DFT results

Compound & Space group & Case & Method & Remark & Result \\
\hline
Cd$_2$HgSe$_4$Zn & Cm & - & SOGGA11 & - & min. optical phonon freq. at Γ (imag. as negative) 33.93 cm⁻¹ \\
BiO$_4$Sc & Cmmm & - & vdW-DF3-opt2 & - & atomic volume 13.1 Å3/atom \\
IrPrSi & P4/nmm & - & PET-OMat-S (machine-learned potential) & - & min. optical phonon freq. at Γ (imag. as negative) 106.3 cm⁻¹ \\
CoLuOP & P4/nmm & - & LDA (VWN) & - & DOS near E$_F$ (about ±0.2 eV) 0.440 states/eV per atom; electron spin polarization in an energy window around E$_F$ -0.53 %; largest atomic spin magnetic moment 0.294 Bohr magnetons \\
GaGeRu & F$\bar{4}$3m & - & PET-OMat-S (machine-learned potential) & - & min. optical phonon freq. at Γ (imag. as negative) 165.0 cm⁻¹ \\
Cd$_6$S$_5$Se & P$\bar{6}$2m & - & mBJ & doubtful & hole eff. mass (directional harmonic avg.) 0.601 m_0 \\
AlF$_6$HgRb & P312 & - & PBEsol & without LO-TO splitting & highest phonon wavenumber at q = 0 (without LO–TO splitting) 545 cm⁻¹ \\
Nb$_{10}$PbSn & C2/m & uniaxial strain ε = -2.25% along [100] & r2SCAN & - & min. optical phonon freq. at Γ (imag. as negative) 61.07 cm⁻¹ \\